Simulation summary

Formula, Symmetry, Case, Method, Result, experimental value
Y2CaTe3, "P-3m1, #164", -, r²SCAN+rVV10, cell volume per atom 29.9 Å³ per atom, -
Zn2La3, "I4/mmm, #139", -, DFT-r2SCAN, density ρ 6.34 g/cc; decomposition energy (negative if stable) 4 meV atom⁻¹; cohesive energy (E_coh) 3.22 eV per atom; density of states at the Fermi energy 0.88 per eV per atom, -
Nb15SiB16 (111), "Cmm2, #35", -, DFT-r2SCAN, γ_surf 3.08 J/m², -
silver aluminium oxide, "P6_3/mmc, #194", -, DFT-HSE06, calculated E_g 2.88 eV, "AgAlO2 (orthorhombic β, Pna21): band gap = 2.95 eV"
AuLi2Sb (110), "F-43m, #216", -, r²SCAN+rVV10, γ_surf 0.60 J/m², -
Nb2TiZnO8, "C2/c, #15", -, r²SCAN+rVV10, "energy of the next band above the CBM at the same k-point, relative to the CBM 0.04 eV; minimum energy spacing between the highest and second-highest valence bands near the band edge 0.00 eV; hole effective mass in the lightest direction 1.91 m_0; largest principal effective mass of holes 3.00 m_0; splitting between the spin-up and spin-down valence band maxima 0.00 eV; energy separation between the highest and second-highest valence bands at the VBM k-point 0.13 eV", -
Be3ZnO4, "I-42m, #121", K in an interstitial position (K_i), DFT-r2SCAN, change in total magnetization of the cell upon insertion of one K atom 0.00 μ_B, -
Pd8Sb3, R-3c, -, DFT-r2SCAN, density ρ 10.98 g/cc; decomposition energy (negative if stable) -7 meV atom⁻¹; cohesive energy (E_coh) 4.13 eV per atom; density of states at the Fermi energy 0.35 per eV per atom, -